We ran r²SCAN on cubic Ga1 Mn2 Ta1 in Fm-3m and found that its nearest neighbours (Mn–Ga) is 2.66 Å and its nearest neighbours (Mn–Ta) is 2.66 Å. When LaMg3Sn2 in C2/m is calculated with r²SCAN, the nearest neighbours (Mg–Sn) is 2.82 Å and the nearest neighbours (La–Sn) is 3.33 Å. We ran r²SCAN on tetragonal Gd2 O5 Pd1 Sr1 in P4/mbm and found that its nearest neighbours (Pd–O) is 1.98 Å, its nearest neighbours (Gd–O) is 2.22 Å and its nearest neighbours (Sr–O) is 2.90 Å. When triclinic Co1 N1 Ti6 in P-1 is calculated with r²SCAN, the nearest neighbours (Ti–N) is 2.01 Å and the nearest neighbours (Ti–Co) is 2.38 Å. We ran r²SCAN on tetragonal Ca1 Ir2 Si2 in I4/mmm and found that its nearest neighbours (Ir–Si) is 2.39 Å and its nearest neighbours (Ca–Si) is 3.15 Å. We ran r²SCAN+rVV10 on triclinic C10H11N3O5 in P-1 and found that its nearest neighbours (H–O) is 0.96 Å, its nearest neighbours (H–N) is 1.03 Å, its nearest neighbours (C–H) is 1.08 Å, its nearest neighbours (C–O) is 1.21 Å, its nearest neighbours (O–N) is 1.23 Å and its nearest neighbours (C–N) is 1.35 Å. We ran r²SCAN+rVV10 on orthorhombic H4 K6 S1 in Cmcm and found that its nearest neighbours (K–H) is 2.68 Å and its nearest neighbours (K–S) is 3.02 Å. When orthorhombic Ir1 O8 Ru3 in Immm is calculated with r²SCAN, the nearest neighbours (Ir–O) is 1.94 Å and the nearest neighbours (Ru–O) is 1.94 Å.